At the r²SCAN+rVV10 level, RbCuTe2(103) surface (P4/nmm) shows a surface energy per unit area of 0.35 J m-2.
According to r²SCAN+rVV10, HgIn4As4Se(11-20) surface (R3m) has a surface energy per unit area of 0.61 J m-2.
At the r2SCAN level, Zr6N(0001) surface (P-31m) shows a surface energy per unit area of 1.86 J m-2.
According to PBEsol, C40 TiSi2(0001) surface (P6222) has a surface energy per unit area of 2.01 J m-2.
At the PBEsol level, Ruddlesden-Popper Sr2MoO4(110) surface shows a surface energy per unit area of 1.22 J m-2.
According to r2SCAN, HfPdGe(11-3) surface (P21/m) has a surface energy per unit area of 1.71 J m-2.
At the r2SCAN level, Y3TaN4(201) surface (Cmmm) shows a surface energy per unit area of 1.16 J m-2.
According to r2SCAN, the (103) surface of ReAlGe (I4mm) (remark: may be polar) has a surface energy per unit area of 2.31 J m-2.
At the r2SCAN level, the (110) surface of Nb5As4 (I4/m) shows a surface energy per unit area of 0.92 J m-2.
According to r2SCAN, D022 TiAl3(110) surface (I4/mmm) has a surface energy per unit area of 1.88 J m-2.
According to r²SCAN+rVV10, Rb2SbBr5(201) surface (Pnma) has a surface energy per unit area of 0.19 J m-2.
At the r2SCAN level, the (10-14) surface of Pt3B2 (R-3c) shows a surface energy per unit area of 1.54 J m-2.
At the r²SCAN+rVV10 level, Ga3V(NO2)4(NO3)16(001) surface (C2) (remark: perhaps lowered by a distortion) shows a surface energy per unit area of 0.20 J m-2.
According to r2SCAN, the (010) surface of HgZn7Te8O32 (C2) has a surface energy per unit area of 0.57 J m-2.
At the r2SCAN level, KYTe2(10-11) surface (R-3m) shows a surface energy per unit area of 0.44 J m-2.
At the r2SCAN level, Mg2ZrCu(001) surface (I4/mmm) shows a surface energy per unit area of 1.20 J m-2.
At the r2SCAN level, the (21-31) surface of YHf2B6 (P6/mmm) shows a surface energy per unit area of 2.83 J m-2.
According to r2SCAN, Gd5Si2BO13(010) surface (Pm) has a surface energy per unit area of 1.14 J m-2.
According to r²SCAN+rVV10, Pr2ZnBi4(112) surface (P-4m2) has a surface energy per unit area of 0.79 J m-2.
At the r2SCAN level, BaAl4(100) surface (I4/mmm) shows a surface energy per unit area of 0.83 J m-2.
According to r2SCAN, TbCu3Te3(100) surface (Pnnm) has a surface energy per unit area of 0.43 J m-2.
At the r²SCAN+rVV10 level, SbTeSe3(113) surface (P21/m) shows a surface energy per unit area of 0.13 J m-2.
According to r2SCAN, Ag3SF(01-12) surface (R3) has a surface energy per unit area of 0.24 J m-2.
According to r²SCAN+rVV10, SrRhBi2(101) surface (Immm) has a surface energy per unit area of 0.77 J m-2.